## Cu substituting for Si at the Σ13 (510)[001] symmetric tilt grain boundary in diamond-cubic Si, in charge state 0, with 1.51 nm² of boundary area per solute atom
DFT (r2SCAN) results
remark: not checked against measurements
segregation energy at the most stable site, relative to a substitutional site in bulk Si (negative = favorable segregation): -0.79 eV